Simulation summary

## Cl-terminated Si(100)-(2×1) (one Cl per dimer atom) vs. a-SiO₂ (4.1 OH/nm²), initial uptake of PH3 with no inhibitor, at 10 Pa precursor
transition-state theory on ωB97M-V//r²SCAN+rVV10 (no better than guessing on published processes) results
remark: r2SCAN+rVV10 missed its lab check on sticking probabilities; first steps on ideal surfaces, not a film's selectivity; one patch of a glass that a learned potential made; the limits are for a further step that takes 1 s or no time; the slab has a lower form; this approach missed its lab check on selectivity
lower limit of log10 of the uptake rate on Cl-terminated Si over that on SiO2 (400 °C): 8.2
lower limit of log10 of the uptake rate on Cl-terminated Si over that on SiO2 (500 °C): 7.1
lower limit of log10 of the uptake rate on Cl-terminated Si over that on SiO2 (600 °C): 6.2
upper limit of log10 of the uptake rate on Cl-terminated Si over that on SiO2 (400 °C): 11.1
upper limit of log10 of the uptake rate on Cl-terminated Si over that on SiO2 (500 °C): 11.3
upper limit of log10 of the uptake rate on Cl-terminated Si over that on SiO2 (600 °C): 10.3

## dissociative electron attachment to gas-phase VI₂ yielding VI⁻ + I
r²SCAN-D4//ωB97X-D3(BJ) results
remark: not checked against measurements; a ground state's spin is unsure
thermochemical threshold energy at 0 K: 2.34 eV

## pyridine adsorbed on α-cristobalite SiO2(101) with 4.9 F per nm², adsorbed as the whole molecule, 0.61 per square nanometre
HSE06-D3//r²SCAN+rVV10 results
remark: not checked against measurements
adsorption energy (negative if bound): -0.58 eV

## NH₃ adsorbed on fluorinated bixbyite Y₂O₃(111) with 9.3 F per nm², adsorbed as the whole molecule, 0.52 per square nanometre
RPBE-D3//r²SCAN+rVV10 results
remark: not checked against measurements; one of several forms of this termination
adsorption energy (negative if bound): -0.85 eV

## wurtzite CdS (P63mc), interstitial Al, in the growth that favours it most, with chemical potentials relative to the elements of -0.9 eV for Al
r²SCAN+rVV10 with HSE06 band edges results
remark: a lower state may be missing; the guest may have taken a host atom's site; an unsure finite-size correction; not checked against measurements
formation energy with Fermi level at valence band top (charge +3): -2.37 eV
formation energy with Fermi level in mid gap: 0.97 eV

## an As dangling bond (backed by one Al, one Ga and one In) with added F near the interface of Al2O3 on As-terminated In0.5Ga0.5As(001), 1.1 Å into the In0.5Ga0.5As from interface 1, the upper As-terminated (001) face of In0.5Ga0.5As against Al2O3
HISS results
remark: one site in one model; one charge is only metastable; a lower structure may be missing; the passivant doesn't stay bonded at the defect; the defect moves or rebonds away from this site; the same calculation in HSE06 missed its lab check
transition level above valence band of In0.5Ga0.5As (0/-1): 0.91 eV
transition level above valence band of In0.5Ga0.5As (-1/-2): 1.20 eV

## hydrogen-terminated 4H-SiC(0001) surface with one H bonded to each topmost Si, reaction Si-H* + MoOCl4 → Si-MoOCl3* + HCl, A = 0.98 nm², P = 10 Pa
transition-state theory on r²SCAN+rVV10 results
remark: this method missed its lab check on sticking probabilities; a lower path may exist; a spin crossing wasn't calculated; a structure isn't fully relaxed; an electron probably moves on adsorption; on the hexagonally stacked one of this polytype's two terraces; the product isn't quite the equation's; with estimated vibrations
log10 of the net rate per site in s⁻¹, ignoring competing reactions (150 °C): -28.0
log10 of the net rate per site in s⁻¹, ignoring competing reactions (250 °C): -22.9
log10 of the net rate per site in s⁻¹, ignoring competing reactions (350 °C): -19.3
log10 of the net rate per site in s⁻¹, ignoring competing reactions (450 °C): -16.8

## amorphous oxide with a metal composition of In:Ga:Zn = 5:1:6, O atom (bonded to 1 Ga and 3 Zn; to 3 Zn without the defect; 2.78 Å from the defect) at interstitial H (charge -1; as H on metal; nearest metals Zn at 1.7 Å, In at 2.0 Å, In at 2.6 Å, Zn at 3.0 Å and Ga at 3.1 Å)
r²SCAN results
remark: such values missed their lab check; a learned potential made the glass; usually not the lowest form at this charge
quadrupole coupling C_Q of ¹⁷O: 1.63 MHz
field-gradient asymmetry η: 0.77

## hydrogenated amorphous silicon nitride (SiN:H) with 20% H (modelled as Si44N62H26), reaction Si-H + H2O → Si-OH + H2 of one molecule with one Si-H bond, at one 1.47 Å bond picked as typical, with the attacked Si bonded to 1 H and 3 N, and the leaving H to 1 Si
r²SCAN+rVV10 results
remark: the glass is a bond-switching model
zero-point correction to the energy of the molecule beside the bond before it reacts (relative to the free gas and the empty glass): 0.11 eV
zero-point correction to the transition-state energy (relative to the free gas and the empty glass): -0.04 eV
zero-point correction to the reaction energy (from the free gas and the empty glass, with the by-product removed to the gas): -0.15 eV

## fcc Cu(111) / fluorite PtAl2(110) junction, stacking from bottom to top, 14:3 coincidence cell, strain ≤ 2.4%, close-packed rows rotated by 4° from one crystal to the next
PBEsol results
remark: the same calculation in r2SCAN missed its lab check; an idealized interface
work of adhesion (between the lower Cu and the upper PtAl2): 2.71 J/m²

## reaction MoCp(CO)2(NO)* → Mo(cyclo[CCHCHCHCH])(CO)2(NO)* + H* on Mo(110) precovered with 4.6 H per nm², surface cell area 1.75 nm²
rev-vdW-DF2 results
remark: this method missed its lab check on clean surfaces' barriers; the barrier may be too high, as the path starts above the reactants' lowest state
activation barrier from the adsorbed reactant: 1.54 eV
energy of the transition state relative to the gas-phase reactant: -4.54 eV
energy of the transition state less that on the clean surface, both relative to the gas: -0.41 eV

## a shorted capacitor of polar (Pca21) Hf0.5Zr0.5O2 (001) between W(110) electrodes, 8 cation planes thick, ordered alloy, bcc W strained to fit the film, abrupt single-domain model, polarization counted from cubic fluorite, with 1/2 O added for each outermost cation at its top interface
PBEsol on r²SCAN+rVV10 geometries results
remark: not checked against measurements
difference between the polarities in the two interfaces' mean electron barrier (polarized up minus down): -0.28 eV
energy difference between the polarities (polarized up minus down): -0.08 J/m²

## reaction Ru(cymene)(chd)* → Ru(cyclo[C(CH(CH3)2)CHCHC(CH2)CHCH])(chd)* + H* on Ru(0001) precovered with 10.1 H per nm², 1.59 nm² cell, chd: 1,3-cyclohexadiene, cymene: p-cymene
r²SCAN+rVV10//rev-vdW-DF2 results
remark: the same calculation in rev-vdW-DF2 missed its lab check on clean surfaces' barriers; the search may have missed a lower arrangement of the layer
activation barrier from the adsorbed reactant: 0.39 eV
energy of the transition state less that on the clean surface, both relative to the gas: 0.47 eV

## HCl adsorbed on GaAs(100)-(2×2), ending in As-S pairs, adsorbed as the whole molecule, 0.78 per square nanometre
RPBE-D3//r²SCAN+rVV10 results
remark: not checked against measurements
adsorption energy (negative if bound): -0.34 eV

## bare Pt(111), ordered monolayer of the thiol C12H10S (R-SH → RS* + ½ H2, R = biphenyl-4-yl), 5 molecules per nm², 2 per cell
r²SCAN+rVV10 on rev-vdW-DF2 geometries results
remark: not checked against measurements
reaction energy per molecule (from the uncoated surface and the gas, negative if favourable): -1.91 eV
work function of the uncoated surface: 5.84 eV

## NbF₅/SiH₄ thermal ALD of NbSi₂ (NbF₅ dosed first) on Si-terminated NbSi₂(10-12), doses: 10 Pa for 2 s then 100 Pa for 10 s, with 5 s purges
a mean-field microkinetic model on RPBE//rev-vdW-DF2 (worse than guessing on published processes) results
remark: this model missed its lab check; saturation is unsure, as dense layers rebuild the surface; no growth of NbSi2; that may be false, as this functional puts deposition too far uphill
net Nb growth per cycle (400 °C): 0.00 atoms/nm²
net Si growth per cycle (400 °C): 0.00 atoms/nm²

## splitting of chemisorbed SiHBr into adsorbed SiH and a bromine adatom on Si-terminated C54-type TiSi₂(111)
rev-vdW-DF2 results
remark: not checked against measurements
reaction energy (each species adsorbed separately): 0.02 eV

## the reaction CH3CH(CH3)NC(CH3)NC(CH3)CH3* → CH3CH(CH3)NC(CH3)NC(CH2)CH3* + H* on Cu(111)
harmonic transition-state theory on RPBE//rev-vdW-DF2 results
remark: the reactant is unbound in this method, so this means little
log10 of the forward rate constant in s⁻¹ (200 °C): 10.7
log10 of the forward rate constant in s⁻¹ (300 °C): 11.3
log10 of the forward rate constant in s⁻¹ (400 °C): 11.8

## ZrO₂(-111) (monoclinic, clean surface), surface Zr atom (bonded to 6 O, and to Cl of the adsorbate; 1.3 Å below the adsorbate-free surface's top heavy atom; one of 4 alike) beside reacted SiHCl3 (split into Cl2HSi (on O and Zr) and Cl (on Zr)), adsorbed at a surface density of 0.75 × 10¹⁴ per cm²
HSE06 ΔSCF on r²SCAN+rVV10 geometries results
remark: its lab check passed, but had no case like this; other products may be lower; less sure for a transition metal in a compound
core-level Zr 3d5/2 binding-energy shift (relative to the substrate's own line): 0.09 eV

## pristine (010) facet of Pnma NiSi (smallest lattice constant b), surface Ni atom (bonded to 5 Si; 0.1 Å below the surface's top heavy atom; one of 4 alike)
r²SCAN on r²SCAN+rVV10 geometries results
remark: the thin slab distorts; the surface is metastable, as it has a lower form
Bader charge of Ni (ground state): -0.31 e
Bader charge of Ni (with the core hole, counting its charge): 0.03 e

## gaseous SbH2Ph⁻, doublet, anion of: dihydrido(phenyl)antimony
ωB97X-D3(BJ) results
remark: the ion is at best metastable
shortest Sb-H distance (center to ligand): 1.730 Å
longest Sb-H distance (center to ligand): 1.837 Å
Sb-C distance (center to ligand): 2.289 Å
smallest C-Sb-H angle: 83 degrees
largest C-Sb-H angle: 133 degrees
H-Sb-H angle: 84 degrees

## polar orthorhombic (Pca21) HfO₂ with Sn on 18.8% of the cation sites, unstressed, one Hf₂₆Sn₆O₆₄ SQS, uniform polarization inversion, SA-type oxygen displacement across the cation planes, Pbcm structure on the path
r²SCAN+rVV10 results
remark: this method missed its lab check; real films switch at far lower fields
intrinsic coercive field from the path's steepest slope (forward): 16.4 MV/cm
intrinsic coercive field from the path's steepest slope (backward): 16.4 MV/cm

## SiH₃⁻ + Te DEA channel of gaseous Te(SiH₃)
B2GP-PLYP-D3(BJ)//ωB97X-D3(BJ) results
remark: not checked against measurements
thermochemical threshold energy at 0 K: 1.40 eV

## amorphous InGaZnO₄ generated with a cooling rate of 3 K/ps, O atom (bonded to 2 In and 2 Zn; 3.84 Å from the defect) at interstitial H (charge +1; as a hydroxyl; nearest metals Ga at 2.3 Å, Ga at 2.7 Å, In at 2.8 Å, Zn at 2.9 Å and In at 3.0 Å)
r²SCAN results
remark: not checked against measurements; a learned potential made the glass; includes a lasting rearrangement of the glass; without the cell's charged background, about 0.2 eV higher per unit of positive charge; with the core hole its sign may differ
initial-state O 1s binding-energy shift (relative to its element's mean in the defect-free film): 0.28 eV
initial-state O 1s binding-energy shift (relative to the same atom without the defect): 0.13 eV